Calculated properties

[derived from perturbation theory for the dielectric response (r2SCAN)] V2UO8 (Pban, #50): largest principal Born effective charge of V = 8.06 e, maximum principal refractive index n_max = 2.71